Computed values

Calculations on interstitial Mo in 4H-SiC in P63mc with r2SCAN with HSE06 band edges (remark: a lower state may be missing; less sure for a partly filled d or f shell; an unsure finite-size correction; the host's gap may be too narrow) yield a (+3/+2) level relative to the valence band maximum of 0.49 eV and a (+3/+2) level's depth below the conduction band minimum of 2.65 eV.

Calculations on the Li interstitial (Li_i) in 1T-HfS2 in P-3m1, trigonal with r2SCAN+rVV10 with HSE06 band edges + a hydrogenic model with r2SCAN's band mass (remark: a lower state may be missing) yield a (+1/0) level relative to the valence band maximum of 1.83 eV and a (+1/0) level's depth below the conduction band minimum of 0.02 eV.